Computed values

formula & symmetry & case & functional & remark & result \\
\hline
ScZrGa & I4mm & - & hybrid DFT (HSE06) & - & electronic DOS in a window of about ±0.2 eV centered on the Fermi energy 0.513 states/eV per atom; avg. Fermi velocity v_F 4.324 10⁵ m/s; arithmetic mean of the Voigt and Reuss shear moduli 46.32 GPa; Young's modulus E in the Hill approximation 118.8 GPa; elastic modulus C11 161.0 GPa; elastic modulus C12 32.90 GPa \\
InGaTe & P3m1 & under uniaxial strain of +2% in the [0001] direction & DFT (PBEsol) & - & electronic DOS in a window of about ±0.2 eV centered on the Fermi energy 0.331 states/eV per atom; avg. Fermi velocity v_F 9.151 10⁵ m/s; strain energy 0.713 meV/atom; uniaxial stress (tension positive) 0.555 GPa \\
Ni2B & I4/mcm & under uniaxial strain of -1.2% in the [001] direction & DFT (PBEsol) & - & electronic DOS in a window of about ±0.2 eV centered on the Fermi energy 0.621 states/eV per atom; strain energy 1.193 meV/atom; uniaxial stress (tension positive) -3.688 GPa \\
ordered Ba0.5Sr0.5Au2 & P6/mmm & - & rMS-RPBEl & - & electronic DOS in a window of about ±0.2 eV centered on the Fermi energy 0.318 states/eV per atom \\
MgPt6Pd & Fm-3m & - & hybrid DFT (HSE06) & doubtful & electronic DOS in a window of about ±0.2 eV centered on the Fermi energy 0.668 states/eV per atom \\
Sc2O & P-3m1 & - & DFT (r2SCAN) & - & electronic DOS in a window of about ±0.2 eV centered on the Fermi energy 0.877 states/eV per atom; avg. Fermi velocity v_F 2.687 10⁵ m/s \\
Mn4CP & I422 & using the Mn4BC cell parameters & DFT (PBEsol) & - & electronic DOS in a window of about ±0.2 eV centered on the Fermi energy 1.183 states/eV per atom; spin polarization near the Fermi level 3.83 %; largest single-site spin moment (m_max) 0.196 μ_B \\
SrIrRhSe6 & P312 & - & hybrid DFT (HSE06) & - & electronic DOS in a window of about ±0.2 eV centered on the Fermi energy 0.297 states/eV per atom; elastic modulus C11 125.9 GPa; elastic modulus C12 73.85 GPa; elastic modulus C13 55.91 GPa; elastic modulus C33 109.7 GPa; elastic modulus C44 -2.11 GPa \\
RuNiRh & I4mm & - & r²SCAN+rVV10 & - & electronic DOS in a window of about ±0.2 eV centered on the Fermi energy 1.235 states/eV per atom; avg. Fermi velocity v_F 3.731 10⁵ m/s; ħω_p (directional average) 6.866 eV; Drude plasma frequency for light polarized in the basal plane 7.195 eV; Drude ħω_p (c-axis component) 6.156 eV; ρ_0λ averaged over transport directions 5.037 10⁻¹⁶ Ω m² \\
PtSnO & P3m1 & - & hybrid DFT (HSE06) & - & electronic DOS in a window of about ±0.2 eV centered on the Fermi energy 0.215 states/eV per atom; avg. Fermi velocity v_F 5.239 10⁵ m/s \\
NbRh & P4/mmm & strained +1.2% in shear between [100] and [001] & DFT (LDA) & - & electronic DOS in a window of about ±0.2 eV centered on the Fermi energy 0.831 states/eV per atom; avg. Fermi velocity v_F 5.995 10⁵ m/s \\
CaCdSn & P63mc & using the SrCdSn cell parameters & rMS-RPBEl & - & electronic DOS in a window of about ±0.2 eV centered on the Fermi energy 0.140 states/eV per atom \\
La3In2Ga & P-3m1 & - & hybrid DFT (HSE06) & - & electronic DOS in a window of about ±0.2 eV centered on the Fermi energy 0.334 states/eV per atom \\
CaNi2PdZn2 & P-3m1 & - & hybrid DFT (HSE06) & - & electronic DOS in a window of about ±0.2 eV centered on the Fermi energy 0.309 states/eV per atom; arithmetic mean of the Voigt and Reuss shear moduli 33.64 GPa; Young's modulus E in the Hill approximation 88.38 GPa; elastic modulus C11 171.8 GPa; elastic modulus C12 77.30 GPa; elastic modulus C13 45.38 GPa \\
In3AsSb2 & P3m1 & - & rVV10 & - & electronic DOS in a window of about ±0.2 eV centered on the Fermi energy 0.055 states/eV per atom \\
SrMgAl4 & P6/mmm & +2% [11-20] uniaxial strain, lateral dimensions fixed & DFT (PBEsol) & - & electronic DOS in a window of about ±0.2 eV centered on the Fermi energy 0.522 states/eV per atom \\
LiS8 & C2 & - & AM05 & - & electronic DOS in a window of about ±0.2 eV centered on the Fermi energy 0.295 states/eV per atom \\
Ti2NbIr & P42/mmc & - & DFT (PBEsol) & - & electronic DOS in a window of about ±0.2 eV centered on the Fermi energy 1.070 states/eV per atom; arithmetic mean of the Voigt and Reuss shear moduli 66.52 GPa; Young's modulus E in the Hill approximation 179.8 GPa; elastic modulus C11 310.6 GPa; elastic modulus C12 134.7 GPa; elastic modulus C13 143.7 GPa \\
RuMnTe4 & P2/m & - & N12 & - & electronic DOS in a window of about ±0.2 eV centered on the Fermi energy 0.672 states/eV per atom; spin polarization near the Fermi level -11.81 %; largest single-site spin moment (m_max) 2.924 μ_B \\
ordered Ta0.5Nb0.5Mo & Fm-3m & - & HSEsol+SOC & doubtful & electronic DOS in a window of about ±0.2 eV centered on the Fermi energy 0.541 states/eV per atom \\
Pd3Se2 & R32 & - & DFT (LDA) & - & electronic DOS in a window of about ±0.2 eV centered on the Fermi energy 0.378 states/eV per atom \\
HfTiNbPd & P4mm & - & SOGGA11 & - & electronic DOS in a window of about ±0.2 eV centered on the Fermi energy 0.880 states/eV per atom; avg. Fermi velocity v_F 3.722 10⁵ m/s \\
TaTi3Sb2P2 & P3m1 & using the ZrTi3Sb2P2 cell parameters & DFT (PBEsol) & - & electronic DOS in a window of about ±0.2 eV centered on the Fermi energy 0.426 states/eV per atom \\
ScB4N5 & I-4m2 & - & MS-PBEl & - & electronic DOS in a window of about ±0.2 eV centered on the Fermi energy 0.147 states/eV per atom \\